Calculated properties

Q: What does PBEsol on HSE06 geometries give for the F_O defect in monoclinic zirconium oxide (P2_1/c, monoclinic) (charge 0, spin 1/2, on the O site with 3 Zr at a mean 2.09 Å, about C1 symmetry, nucleus: Zr with 7 O at 2.06 to 2.25 Å, 3.41 Å from the atom with the most spin) (remark: not checked against measurements)?
A: The quadrupolar coupling constant of ⁹¹Zr is -26.0 MHz.